[BLYP] Ti2SiGe [Pmn21]: formation energy = -0.47 eV per atom
[LDA] TiCu2(001) slab [Cmcm], t_film = 10.9 Å: E_vac − EF = 4.80 eV
[HSE06@PBE] Ge2SiN4 [R3m], neutral O_i, periodic cell with 28 atoms: theoretical width of the largest electronic gap close to EF = 2.591 eV, theoretical occupied-unoccupied gap = 2.591 eV
[r²SCAN] MnFeB8(110) slab [P2/m], t_film = 7.5 Å (remark: doubtful: it includes the strain energy of another functional's geometry): surface energy = 1.91 J/m2
[r²SCAN] SiO2 [C2], neutral Cu_i, periodic cell with 36 atoms: total spin magnetic moment of the cell = 1 Bohr magnetons, maximum local spin moment = 0.260 Bohr magnetons
[MACE-MPA-0 (machine-learned potential)] ordered KBeAs0.5P0.5 [P-6m2], neutral Be_As, 24-atom supercell, elemental reference states: defect formation enthalpy ΔHf = 4.33 eV
[r²SCAN] TaSiC2 [P63mc], N_C (next to 4 Ta), on 1 of 24 sublattice sites (remark: doubtful: it includes the strain energy of another functional's geometry): substitutional energy = -1.65 eV
[rVV10] MoReS3Se [Pm], sheet, 3-layer: density of states within about 0.2 eV of the Fermi energy = 0.537 states/eV per atom
[LDA] W2S3Se [P-3m1], Sb substituting for Se, 1 in 6 (remark: doubtful: it includes the strain energy of another functional's geometry): substitutional energy = 2.27 eV
[PBE+D3(BJ)] TiPtS4 [P-3m1], neutral Pt_Ti, periodic cell with 24 atoms: average outward displacement of the defect's nearest neighbors = -0.008 Å, maximum host-atom displacement Δr_max = 0.206 Å
[optB86b-vdW] MoSSe, Bi substituting for Mo in a sheet, 1 in 12 (remark: doubtful): E_vac − EF = 5.23 eV
[MACE-MPA-0 (machine-learned potential)] BaSeO3 [P21/m], (010) surface, 8.5 Å film: surface energy = 0.50 J/m2
[r2SCAN+rVV10] ScInNb2S4Se4 [Cm], sheet, 2-layer: cleavage energy Ecl = 0.33 J/m2
[LDA] Pt2GeSi, (100) film, about 7 Å thick (on the ordered crystal's own axes): E_vac − EF = 5.06 eV
[GGA-PBEsol] LiMg2Pt(110) slab [Fm-3m], t_film = 9.0 Å: theoretical Eg = 0.00 eV
[WC+SOC] ZrTiSn2Se8 [P2/m]: density of states within about 0.4 eV of the Fermi energy = 0.327 states/eV per atom